Calculated properties

Formula & Space group & System & Theory & Remark & Segregation energy per Ti atom from the bulk to the relaxed fracture surface (negative for an embrittler) [eV] & Relative change in relaxed work of separation with respect to the pure crystal [%] \\
\hline
aluminium (Al) & No. 225 & (111) cleavage with Ti replacing Al atoms at the fracture plane, 3.63 Ti atoms/nm² (1 per 4 primitive surface cells), charge-neutral supercell, cleaved between atomic layers 2.30 Å apart & RPBE on rescaled r2SCAN geometries & the same calculation in r2SCAN missed its lab check; may be of another magnetic state & 0.34 & 12.6 \\